[MACE-MPA-0 (machine-learned potential)] Ge3S2Se [P2_1/m], phosphorus-on-sulfur substitution (P_S) (site 2 of 2), sublattice concentration 1/8 (remark: doubtful: it includes the strain energy of another functional's geometry): substitution energy E_sub = 0.96 eV
[PET-OMat-S (machine-learned potential)] NbTiPb2O6 [P4/mmm], bismuth-on-lead substitution (Bi_Pb), sublattice concentration 1/8: substitution energy E_sub = 1.54 eV
[HSE] Al6Y [P4/nbm], lanthanum-on-yttrium substitution (La_Y), sublattice concentration 1/4: substitution energy E_sub = -0.23 eV
[MS-PBEl] Li8Rh4AlGa3 [P-43m], Cd substituting for Ga, 1 in 6 (remark: doubtful: it includes the strain energy of another functional's geometry): substitution energy E_sub = 1.12 eV
[optB88-vdW] Hf3Sb [P1], Sn substituting for Sb, 1 in 8 (remark: doubtful: it includes the strain energy of another functional's geometry): substitution energy E_sub = 0.43 eV
[r²SCAN] ZrS [P4/nmm], lanthanum-on-zirconium substitution (La_Zr), sublattice concentration 1/16: substitution energy E_sub = -0.53 eV
[GGA-PBEsol] HgK2Te2 [Ibam], bismuth-on-tellurium substitution (Bi_Te), sublattice concentration 1/12: substitution energy E_sub = 1.73 eV
[r²SCAN] Ga9In2Mg [P4/mmm], lead-on-indium substitution (Pb_In), sublattice concentration 1/8 (remark: doubtful: it relaxed to a cell whose proportions differ from the given one's by over 8%): substitution energy E_sub = -0.53 eV
[HSE] YPd5Al2 [Fmmm], Sn substituting for Al, 1 in 8: substitution energy E_sub = 1.35 eV
[r²SCAN] NbS2, selenium-on-sulfur substitution (Se_S) in a sheet, sublattice concentration 1/24 (remark: doubtful: the cells may differ in a second way, such as a distortion that only some of them made, so their differences needn't come from the stated change): substitution energy E_sub = -0.14 eV
[PET-OMat-S (machine-learned potential)] D022 Pt3V [I4/mmm], copper-on-vanadium substitution (Cu_V), sublattice concentration 1/8: substitution energy E_sub = 1.34 eV
[GGA-PBEsol] RhPd7 [Fm-3m], Cu substituting for Rh, 1 in 4: substitution energy E_sub = -0.27 eV
[r²SCAN] Ca2Ba2As2O [I4/mmm], sulfur-on-arsenic substitution (S_As), sublattice concentration 1/10: substitution energy E_sub = -0.78 eV
[HSE] MnNa2GeO4 [Pc], copper-on-manganese substitution (Cu_Mn), sublattice concentration 1/4 (remark: doubtful: the cell isn't fully relaxed): substitution energy E_sub = 3.08 eV
[DFT-LDA] scrutinyite-type SnO2, phosphorus-on-oxygen substitution (P_O), sublattice concentration 1/16 (remark: doubtful: it includes the strain energy of another functional's geometry): substitution energy E_sub = 5.40 eV
[PET-OMat-S (machine-learned potential)] Zr2Al4C5 [C2/m], lithium-on-aluminum substitution (Li_Al) (site 2 of 2), sublattice concentration 1/12: substitution energy E_sub = 2.40 eV
[GGA-PBEsol] CdZn6S7 [R3m], B substituting for Zn (site 2 of 6), 1 in 18: substitution energy E_sub = 3.22 eV
[r²SCAN+rVV10] Fe4Co2Pt5Ni5 [Amm2], Pd substituting for Pt (next to 2 Co, 4 Fe, 2 Ni and 4 Pt), 1 in 10 (remark: doubtful: it includes the strain energy of another functional's geometry): substitution energy E_sub = 0.29 eV
[GGA-PBEsol] V2Ca3O8 [C2/m], palladium-on-calcium substitution (Pd_Ca) (site 1 of 2), sublattice concentration 1/12 (remark: doubtful: the cell's symmetry or starting geometry may have kept it from a lower structure): substitution energy E_sub = 7.75 eV
[r²SCAN+rVV10] CuAgF6 [R-3], zinc-on-copper substitution (Zn_Cu), sublattice concentration 1/4: substitution energy E_sub = -1.01 eV
[r²SCAN] Zn2MgO3 [Amm2], aluminum-on-zinc substitution (Al_Zn) (site 3 of 4), sublattice concentration 1/8 (remark: doubtful: it includes the strain energy of another functional's geometry): substitution energy E_sub = -2.06 eV
[HSE] InCoIrHf [F-43m], zinc-on-cobalt substitution (Zn_Co), sublattice concentration 1/8: substitution energy E_sub = 0.86 eV
[PET-OMat-S (machine-learned potential)] tetragonal PdS, magnesium-on-palladium substitution (Mg_Pd) (site 2 of 3), sublattice concentration 1/16: substitution energy E_sub = -1.36 eV
[rVV10] NbSc2LiN4 [Fmm2], phosphorus-on-nitrogen substitution (P_N) (next to 1 Li, 1 Nb and 4 Sc), sublattice concentration 1/16 (remark: doubtful: it includes the strain energy of another functional's geometry): substitution energy E_sub = 3.44 eV